According to PBEsol, Sr2TeO5 (C2/c) has a mean bond length between the Sr site and its 7 nearest neighbours of 2.568 angstrom.